{"compound": "Ni5SiSe2", "system": "neutral Se-site vacancy in a sheet, supercell size: 32 atoms", "method": "DFT (PBEsol)", "theoretical energy separation between the highest filled and lowest empty states [eV]": 0.000}
{"compound": "FeTeO3F", "space_group": "P21/c", "system": "neutral O vacancy (site 3 of 3), 48-atom cell", "method": "HSE12", "remark": "not the ground state", "theoretical energy separation between the highest filled and lowest empty states [eV]": 1.424, "net μ_spin per cell [μB]": 38, "largest atomic spin magnetic moment [μB]": 4.247}
{"compound": "InGa5AlSb7", "space_group": "#8", "system": "neutral Al self-interstitial, supercell size: 42 atoms", "method": "DFT-LDA", "theoretical energy separation between the highest filled and lowest empty states [eV]": 0.000}
{"compound": "Sc6Cu2O", "space_group": "P21/c", "system": "Fe substituting for Cu, 1 in 8", "method": "HSE06 hybrid DFT", "theoretical energy separation between the highest filled and lowest empty states [eV]": 0.000}
{"compound": "Ga3Al2BAs6", "space_group": "#156", "system": "Si atom occupying an Al lattice site (site 1 of 2), 1 of 6 replaced", "method": "DFT-LDA", "theoretical energy separation between the highest filled and lowest empty states [eV]": 0.000}
{"compound": "Pb7HgTe8", "space_group": "#47", "system": "Bi atom occupying a Te lattice site (site 1 of 5), 1 of 16 replaced", "method": "r2SCAN+rVV10", "theoretical energy separation between the highest filled and lowest empty states [eV]": 0.000}
{"compound": "ZrTiGe2Te2", "space_group": "#99", "system": "neutral Zr-on-Ti antisite, supercell size: 24 atoms", "method": "HSE06 hybrid DFT", "theoretical energy separation between the highest filled and lowest empty states [eV]": 0.000}
{"compound": "orthorhombic CaTiO3", "system": "vanadium atom occupying a Ti lattice site, 1 of 8 replaced", "method": "RS-DDH", "theoretical energy separation between the highest filled and lowest empty states [eV]": 2.546, "net μ_spin per cell [μB]": 1, "largest atomic spin magnetic moment [μB]": 0.822}
{"compound": "In3Ga3P5As", "space_group": "#6", "system": "Sn atom occupying a Ga lattice site (site 1 of 3), 1 of 6 replaced", "method": "DFT (PBEsol)", "theoretical energy separation between the highest filled and lowest empty states [eV]": 0.000}
{"compound": "stannite-type Cu2HgGeTe4", "system": "neutral Cu-site vacancy, supercell size: 32 atoms", "method": "DFT (PBEsol)", "theoretical energy separation between the highest filled and lowest empty states [eV]": 0.000}
{"compound": "In3Ga4AlN8", "space_group": "#156", "method": "DFT (PBEsol)", "theoretical energy separation between the highest filled and lowest empty states [eV]": 0.171}
{"compound": "In4Ga3AlSb8", "space_group": "#8", "method": "r2SCAN meta-GGA", "theoretical energy separation between the highest filled and lowest empty states [eV]": 0.026}